We ran HISS+SOC on a (110) film of MgSbSe2Br (about 11 Å thick (on the ordered crystal's own axes)) and found that its ionization energy is 6.44 eV. We ran HISS on intermetallic LaPdIn4 (110) in Cmcm (4.4 Å slab) and found that its work function is 3.86 eV. When the (010) surface of GaNbO4 in P2/c (11.1 Å film) is calculated with GW (G₀W₀@PBEsol), the computed smallest direct gap is 4.727 eV. When Sc4AsSe4 in I4/m is calculated with DFT (LDA), the density of states within about 0.2 eV of the Fermi level is 0.326 states/eV per atom.